Simulation summary

Compound, System, Functional, Remark, per-cell infrared absorption intensity for light polarized normal to the surface [km/mol]
α-cristobalite SiO2(101) with a single-silanol density of 4.9 nm⁻², "band of the torsion of OH bonded to Si (one mode per cell) at the reacting site after the step Hf-O-H* + SiMe3(NMe2) → Hf-O-SiMe3* + HNMe2 (earlier: HfCl4 binds at O-H and loses Cl as HCl, then H2O replaces the grafted group's Cl with OH, releasing HCl (three times)), 1.6 nm² cell", rev-vdW-DF2, not checked against measurements; another conformer than in r2SCAN+rVV10; the product may have lower forms, 6.5